Calculated properties

At the DD-PBE0 on HSE06 geometries level, the Au-B pair (Au_Si–B_Si) in diamond cubic elemental silicon (Fd-3m) (charge +1, spin 1/2, about C3v symmetry, nucleus: Si with 4 Si at 2.35 to 2.39 Å, 3.61 Å from the atom with the most spin, mean of 3 alike) (remark: sensitive to the k-mesh; the isotropic part lacks core polarization) shows a ²⁹Si a_iso of -27.3 MHz and a ²⁹Si anisotropic HFCC A_aniso (A∥ = A_iso + 2A_aniso) of -6.17 MHz.
According to HSE06, the Ge-H pair (Ge_Si–Hᵢ) in beta-trisilicon tetranitride (charge 0, spin 1/2, about Cs symmetry, nucleus: Si with 4 N at 1.71 to 1.74 Å, 2.91 Å from the atom with the most spin, mean of 2 alike) (remark: this charge is never the stable one; the isotropic part lacks core polarization) has a ²⁹Si a_iso of 4.81 MHz and a ²⁹Si anisotropic HFCC A_aniso (A∥ = A_iso + 2A_aniso) of -0.47 MHz.
At the DD-PBE0 on HSE06 geometries level, F in an interstitial position (Fᵢ) in zinc-blende SiGe (an ordered alloy, charge 0, spin 1/2, about Cs symmetry, nucleus: Si with 4 Ge at 2.38 to 2.40 Å, 5.51 Å from the atom with the most spin, mean of 2 alike) (remark: this charge is never the stable one; the isotropic part lacks core polarization) shows a ²⁹Si a_iso of -30.1 MHz and a ²⁹Si anisotropic HFCC A_aniso (A∥ = A_iso + 2A_aniso) of -2.33 MHz.
At the HSE06 level, interstitial Co in 4H-SiC (P63mc) (4H polytype, charge 0, spin 1/2, about Cs symmetry, nucleus: Si with 4 C at 1.81 to 1.89 Å, 3.79 Å from the atom with the most spin) (remark: this charge is never the stable one; the isotropic part lacks core polarization) shows a ²⁹Si a_iso of -24.5 MHz and a ²⁹Si anisotropic HFCC A_aniso (A∥ = A_iso + 2A_aniso) of -2.20 MHz.